Calculated properties

the W-for-In substitution with H introduced near the bixbyite In2O3(001)/amorphous Al2O3 heterointerface (0.9 Å inside the bixbyite In2O3 layer, measured from interface 1) was studied in HSE06 (remark: one site in one model; the passivant doesn't stay bonded at the defect; its depth differs with its charge; not checked against measurements), where its binding energy (positive if bound) relative to interstitial H 7.3 Å into the bixbyite In2O3 (Fermi level at the VBM of bixbyite In2O3) equals 0.18 eV, its binding energy (positive if bound) relative to interstitial H 7.3 Å into the bixbyite In2O3 (Fermi level at mid-gap of bixbyite In2O3) equals 0.18 eV and its binding energy (positive if bound) relative to interstitial H 7.3 Å into the bixbyite In2O3 (Fermi level at the CBM of bixbyite In2O3) equals 0.26 eV.